Crystal; Space group; System; Method; Remark; Result
4H-SiC; P63mc; P on C's site next to vanadium (V, which isn't a vacancy) on Si's site, 4H polytype, charge +1, spin 1/2, on the quasi-cubic site of C and the quasi-cubic site of Si, about Cs symmetry, nucleus: C with 4 Si at 1.86 to 1.89 Å, 4.03 Å from the atom with the most spin, mean of 2 alike; r2SCAN on HSE06 geometries; in a test radical the isotropic part was over 25% off the all-electron value; "¹³C Fermi contact term a 9.41 MHz; axial component b of the carbon-13 hyperfine tensor (A∥ = a + 2b) 1.03 MHz"
cubic diamond (C); -; substitutional chromium impurity, charge 0, spin 1, about Td symmetry, nucleus: C with 4 C at 1.54 to 1.55 Å, 4.38 Å from the atom with the most spin, mean of 12 alike; hybrid DFT (HSE06); -; "¹³C Fermi contact term a 0.27 MHz; axial component b of the carbon-13 hyperfine tensor (A∥ = a + 2b) 0.22 MHz; Voronoi atomic spin population ρ 0.000 electrons"